Computed values

FeNi4Zn3 (P4/mmm, No. 123) / DFT (r2SCAN) (remark: not an altermagnet) / spin polarisation of a current along its best direction 0.00 % / largest altermagnetic splitting 0.00 eV / mean altermagnetic splitting 0.000 eV
Mg3Si2O5(OH)4 (P31m) / r2SCAN+rVV10 / magnetic moment 0.00 μB per atom
Mn7F16 (R-3) / derived from the RPA on the spins' coupling (on r2SCAN+U's orbitals) / absolute difference in energy between parallel spins and the best other order by the RPA 5.5 meV per magnetic atom
PdSn (Pnma) / DFT (r2SCAN) / magnetic moment 0.00 μB per atom
Ba2Ca2As2O (I4/mmm) / hybrid DFT (HSE06) / theoretical band gap 1.08 eV
CoGaMg (Cmcm, No. 63), (011) surface / DFT (r2SCAN) / work function 3.74 eV
brownmillerite In2O5Sr2 / G0W0@r2SCAN, before the exciton / theoretical band gap by G0W0, before the exciton 2.91 eV
AlCrF5 (Immm, No. 71) / r2SCAN+U / volume 12.0 Å³ per atom